r2SCAN+rVV10 gives a free-standing (010) slab of polar orthorhombic (Pca21) HfO2 with 2 cation layers (polar axis c, bare) (remark: not checked against measurements) a surface stress f along the 5.04 Å cell axis (f > 0 for tension) of -3.70 N/m, a τ_⊥ (surface stress normal to the 5.04 Å cell edge, tension positive) of 0.33 N/m and a magnitude of the surface shear stress along the 5.04 Å cell edge of 0.00 N/m.
r2SCAN+rVV10 gives a free-standing (100) slab of polar orthorhombic (Pca21) Hf0.5Zr0.5O2 with 5 cation layers (polar axis c, Hf and Zr in alternate planes, bare) (remark: not checked against measurements) a surface stress f along the 5.04 Å cell axis (f > 0 for tension) of 1.02 N/m, a τ_⊥ (surface stress normal to the 5.04 Å cell edge, tension positive) of 0.93 N/m and a magnitude of the surface shear stress along the 5.04 Å cell edge of 0.20 N/m.